Calculated properties

formula; symmetry; case; method; remark; result
Co3GeSnS2; R-3m, No. 166; (0001) in-plane biaxial strain of -0.5%; DFT-PBEsol; -; "DOS within ~0.2 eV of EF 0.629 states/eV per atom; near-EF spin polarization 5.56 %; largest atomic spin magnetic moment 0.107 μB; elastic strain energy 0.658 meV/atom; mean in-plane stress (negative in compression) -1.071 GPa"
cubic strontium zirconate; -; -; r2SCAN0; -; calculated min. direct gap 6.401 eV
Cu2AlN2I; I-4m2, No. 119; -; DFT-PBE; doubtful; c 11.42 Å
InAl5P6; Cm; -; GFN1-xTB (tight binding); without LO-TO splitting; maximum zone-center phonon frequency (no LO-TO splitting) 393 1/cm
TaNbP2; Imm2; -; PET-OMAD-S (machine-learned potential); without LO-TO splitting; maximum zone-center phonon frequency (no LO-TO splitting) 380 1/cm
CaMgGe; F-43m, No. 216; (111) in-plane biaxial strain of -3%; SevenNet-0 (machine-learned potential); -; "elastic strain energy 10.45 meV/atom; mean in-plane stress (negative in compression) -2.193 GPa"
HfZrSiGeO8; I-4m2; +2.4% biaxial strain in the (001) plane; DFT-PBE; -; "lattice parameter a 6.875 Å; c 6.078 Å; ρ 5.762 g/cc; ⟨dNN⟩ 1.791 Å; distance from oxygen to the closest atom in its first coordination shell 1.652 Å; maximum first-shell bond length around oxygen 1.764 Å"
MnFeNi6; P4/mmm, No. 123; pressure: 10 GPa; DFT-PBEsol; -; total magnetic moment per atom 1.2 μB/atom